crystal & space group & case & method & remark & result \\
\hline
rutile (titanium dioxide) & - & H-Al pair (Hᵢ–Al_Ti), charge 0, atom: O with 1 H at 0.98 Å, 1 Al at 1.95 Å and 2 Ti at 2.15 to 2.16 Å, 1.0 Å from the defect & r2SCAN ΔSCF & such values missed their lab check & change in oxygen 1s binding energy from its perfect-crystal value 1.84 eV; initial-state component of the oxygen 1s XPS chemical shift, referenced to the defect-free host 0.67 eV; final-state term of the O 1s CLS (referenced to the defect-free bulk) 1.17 eV \\
ruthenium aluminide & #221 & Ga diffusion via vacancies, Ru-site substitutional–vacancy pair, vacancy also on the Ru site & r2SCAN & - & gallium Bader net charge in the minimum-energy state -0.50 e; magnetic moment of Ga in the lowest-energy state 0 Bohr magnetons; ΔV_rel (ground state) 1.7 Å3; shortest Ga-Al distance in the lowest-energy state 2.67 Å; shortest Ga-Ru distance in the lowest-energy state 2.77 Å \\